Simulation summary

[DFT-r2SCAN] Ni2MnGa (space group I4/mmm, No. 139), (114) surface plane: surface formation energy = 2.00 J/m²